Simulation summary

| formula | system | method | remark | ¹⁷O quadrupole coupling constant (C_Q) [MHz] |
|---|---|---|---|---|
| amorphous InGaZnO4 | O atom (bonded to 2 Ga and 1 Zn; 3.81 Å from the defect) at interstitial H (charge -1; as H on metal; nearest metals In at 1.9 Å, In at 2.2 Å, Ga at 2.6 Å, Ga at 2.6 Å and Zn at 2.8 Å) | HSE06 on r²SCAN geometries | such values missed their lab check; a learned potential made the glass; usually not the lowest form at this charge | 5.32 |